Computed values

| compound | symmetry | system | method | density of electronic states g(E) within roughly 0.4 eV on either side of the Fermi level [states/eV per atom] | spin polarisation of the electronic states near the Fermi level [%] | largest local magnetic moment (spin contribution) [Bohr magnetons] |
|---|---|---|---|---|---|---|
| Mg2FeO4 | Cmmm | spins parallel | r2SCAN | 0.146 | -97.43 | 1.914 |